{"compound": "La2ZnS4", "space_group": "Pnma", "method": "r²SCAN+rVV10", "first-neighbor distance r(Zn–S) [Å]": 2.29, "first-neighbor distance r(La–S) [Å]": 2.85}
{"compound": "In1 Ir1 Sc1", "space_group": "P-62m", "method": "DFT-r2SCAN", "first-neighbor distance r(Ir–In) [Å]": 2.71, "first-neighbor distance r(Sc–Ir) [Å]": 2.88}
{"compound": "Ni2 Pt1 Rh1 W1", "space_group": "P21/m", "method": "DFT-r2SCAN", "first-neighbor distance r(W–Ni) [Å]": 2.45, "first-neighbor distance r(Ni–Rh) [Å]": 2.55, "first-neighbor distance r(Ni–Pt) [Å]": 2.57}
{"compound": "As1 Cd1 Ce1 N1", "space_group": "P4/nmm", "method": "DFT-r2SCAN", "first-neighbor distance r(Ce–N) [Å]": 2.32, "first-neighbor distance r(Cd–As) [Å]": 2.76}